formula	space group	theory	result
AlGa₃N₂Sb₂	Cmm2, orthorhombic	r2SCAN	calculated band gap 0.00 eV
CdO₅Zn₄	I4/mmm, tetragonal	HSE06	calculated smallest direct gap 3.184 eV